Calculated properties

At the r2SCAN+rVV10 level, the B2 VTc(110)/pyroxene-type BiGaO<sub>3</sub>(001) interface (remark: this method failed a lab check: work of separation) shows an ideal work of separation (W<sub>sep</sub>) of 2.40 J m-2.
According to r2SCAN+rVV10 with HSE06 band edges, orthorhombic P(010) on top of cubic CdTe(110) has a valence band offset E<sub>v</sub>(P) − E<sub>v</sub>(CdTe) of 0.914 eV and a conduction band offset E<sub>c</sub>(P) − E<sub>c</sub>(CdTe) of 0.0157 eV.
According to r2SCAN+rVV10, the orthorhombic Ca<sub>3</sub>SiO(100)/cubic GaAs(110) interface has an ideal work of separation (W<sub>sep</sub>) of 1.31 J m-2, a minimum interfacial distance of 2.23 angstrom and an interface dipole potential of -2.73 eV.
According to r2SCAN+rVV10 with HSE06 band edges, R-3m GeSb2Te4(0001) on P42/nmc HfO2(100), fit 3 has a valence band offset E<sub>v</sub>(GeSb<sub>2</sub>Te<sub>4</sub>) − E<sub>v</sub>(HfO<sub>2</sub>) of 2.30 eV and a conduction band offset E<sub>c</sub>(GeSb<sub>2</sub>Te<sub>4</sub>) − E<sub>c</sub>(HfO<sub>2</sub>) of -3.78 eV.
According to r2SCAN+rVV10 with HSE06 band edges, Pm-3m NdCd(110) on P42/mmc PtS(101) (remark: this method failed a lab check: a barrier's change between two metals on one substrate; 4f levels left out) has an n-SBH of 0.524 eV and a p-SBH of 1.04 eV.
According to r2SCAN+rVV10, I4/mmm Gd2BiO2(101) on P63/mmc BN(0001) has a minimum interfacial distance of 3.38 angstrom and an interface dipole potential of 0.422 eV.
According to r2SCAN+rVV10 with HSE06 band edges, Pnnm InS(100) on F-43m ZnS(110) has a valence band offset E<sub>v</sub>(InS) − E<sub>v</sub>(ZnS) of -0.708 eV and a conduction band offset E<sub>c</sub>(InS) − E<sub>c</sub>(ZnS) of -2.22 eV.
At the HSE06 with r2SCAN's spin-orbit shift level, In2Se3-oct on GaSe shows a theoretical bandgap of GaSe of 2.98 eV and a theoretical bandgap of In<sub>2</sub>Se<sub>3</sub>-oct of 1.50 eV.
According to r2SCAN+rVV10, the tetragonal CrO<sub>2</sub>(110)/fcc Cu(110) interface, fit 2 has an ideal work of separation (W<sub>sep</sub>) of 2.14 J m-2, a minimum interfacial distance of 1.86 angstrom and a ΔΦ (CrO<sub>2</sub> relative to Cu) of 1.51 eV.
According to r2SCAN+rVV10 with HSE06 band edges, chalcopyrite CaGeN<sub>2</sub>(001) on top of zinc-blende BeTe(100) has a valence band offset E<sub>v</sub>(CaGeN<sub>2</sub>) − E<sub>v</sub>(BeTe) of -1.09 eV and a conduction band offset E<sub>c</sub>(CaGeN<sub>2</sub>) − E<sub>c</sub>(BeTe) of 0.540 eV.
At the r²SCAN level, Mg<sub>2</sub>B [P-3m1, #164] shows a density of 2.08 g cm⁻³, a ΔE vs. competing phases of 22 meV atom⁻¹, a crystal binding energy relative to isolated atoms of 3.27 eV/atom and a D(E<sub>F</sub>) of 0.26 per eV per atom.
According to r2SCAN+rVV10, the hexagonal Nb<sub>2</sub>GaC(0001)/perovskite LaRhO<sub>3</sub>(110) interface (remark: this method failed a lab check: work of separation) has an ideal work of separation (W<sub>sep</sub>) of 4.39 J m-2.